Calculated properties

Compound; Space group; Method; net spin moment [μB/atom]
CaLa2Se4 (calcium lanthanum selenide); #122; HSEsol; 0.00
kappa-alumina; -; r²SCAN; 0.00
Zn4H2SCl4; #36; HSE; 0.00
Cu3Fe4AuO8 (copper iron gold oxide); #166; r2SCAN+U; 0.00